Calculated properties

a-SiO2 with 4.1 F atoms/nm², etch step (*O)SiF3 + HF(g) + NH3(g) → *OH + NH3(g) + SiF4(g) (HF breaking the last Si-O back bond, with NH3 as the proton's relay; once the site has reacted with 1 HF), initial d(Si-F) = 1.56, 1.57, 1.57 Å and d(Si-O) = 1.61 Å at the reacting Si, 1.61 Å bond broken, cell area 1.45 nm² by r2SCAN+rVV10 (remark: not checked against measurements; a lower adsorbed state, with the proton already passed, may exist; one patch of a glass that a learned potential made; one site of one small amorphous model; the surface is metastable, as it has a lower form) → total adsorption energy of the two co-adsorbed reactants (negative for exothermic adsorption) -1.44 eV
(110)-oriented silicon in which every top surface atom carries one H atom, etch step (*Si)(*SiH)SiF2 + HF(g) + H2O(g) → (*Si)SiF3 + *SiH2 + H2O(g) (HF breaking the Si-Si chain bond, with H2O as the proton's relay; once the site has reacted with 1 HF), simulation box with 1.25 nm² in-plane area by HSE06-D3(BJ)//r2SCAN+rVV10 (remark: not checked against measurements) → total adsorption energy of the two co-adsorbed reactants (negative for exothermic adsorption) -0.76 eV, reaction energy from separated reactants to separated products -0.55 eV, net energy change from separated reactants to separated products at the best site located -0.70 eV, energy of reaction from infinitely separated reactants to surface-bound products prior to desorption -0.78 eV, desorption energy E_des of the volatile product 0.23 eV